Computed values

compound	system	method	remark	result
beta-Ga2O3	complex formed by a substitutional Ca impurity at the Ga site and a H interstitial defect (Ca_Ga–H_i), defect charge +1, S = 1/2, Ga position (6 × O, d_avg = 2.00 Å), ~C1 point symmetry	DD-PBE0 on HSE06 geometries	-	net spin magnetization summed over all Ca sites 0.00 electrons; net spin magnetization summed over all Ga sites -0.01 electrons; net spin magnetization summed over all H sites 0.00 electrons; net spin magnetization summed over all O sites 1.02 electrons
cubic Y2O3	complex formed by a substitutional Ca impurity at the Y site and a substitutional Ca impurity at the Y site (Ca_Y–Ca_Y), defect charge -1, S = 1/2, Y positions (6 × O, d_avg = 2.28 Å) and (6 × O, d_avg = 2.28 Å), ~C1 point symmetry	r2SCAN on HSE06 geometries	this charge is never the stable one	net spin magnetization summed over all Ca sites 0.00 electrons; net spin magnetization summed over all O sites 1.03 electrons; net spin magnetization summed over all Y sites -0.02 electrons
rutile SnO2	substitutional Ca impurity at the Sn site (Ca_Sn), q = 0, S = 1, near-C2v point group	DD-PBE0 on HSE06 geometries	-	net spin magnetization summed over all Ca sites -0.01 electrons; net spin magnetization summed over all O sites 2.04 electrons; net spin magnetization summed over all Sn sites -0.03 electrons
GaN	complex formed by a substitutional Ca impurity at the Ga site and a substitutional S impurity at the N site (Ca_Ga–S_N), +1 charge state, S = 1/2, symmetry close to Cs	PBEsol on HSE06 geometries	-	net spin magnetization summed over all Ca sites 0.03 electrons; net spin magnetization summed over all Ga sites 0.00 electrons; net spin magnetization summed over all N sites 0.96 electrons; net spin magnetization summed over all S sites 0.01 electrons